HoB12 (Fm-3m): calculated and measured properties

Debye temperature. In the lab it is 886 K, 1234 K and 870 K (diffraction, x-ray). Calculations give 1099 K with r2SCAN.

Lattice constant a. Experiment gives 7.492 Å (cubic dodecaboride). Calculations give 7.432 Å with PBEsol.

Density. Experiment gives 4.652 g/cm³ (X-ray density). Calculations give 4.767 g/cm³ with PBEsol and 4.69 g/cm³ with r2SCAN.

Resistivity at 300 K. Measurements give 14.7 μΩ cm (UB12 type, 293 K) and 15 μΩ cm (298 K). Calculations give 9.3 μΩ cm with r2SCAN.

Band gap. In the lab it is 0 eV (metallic, no gap). Calculations give 0.00 eV with LDA+U+SOC, 0.00 eV with PBEsol, 0.00 eV with r2SCAN, 0.00 eV with PBEsol+U, 0.00 eV with mBEEF and 0.00 eV with OFR2.